Computed values

the (001) Ti3Cu2Al4 surface [C2/m] (6.8 Å film) was studied in PET-MAD-S 1.6 (machine-learned potential), where its surface energy per unit area equals 1.79 J/m². Within r2SCAN+SOC, a neutral Rh vacancy in Rh6BSn4 [P63/mmc] (44-atom cell) is found to have a DOS near EF (about ±0.4 eV) of 0.286 states/eV per atom. A Sn-for-Ga substitution (site 3 of 3) in Ca2Cu3ZnGa4 [P-4m2] (1 in 16) was studied in PBEsol (remark: doubtful), where its substitution energy E_sub equals -0.10 eV. Within PBEsol, Ti3Ni4Ge2SnSi [Imm2] is found to have a computed bandgap of 0.00 eV.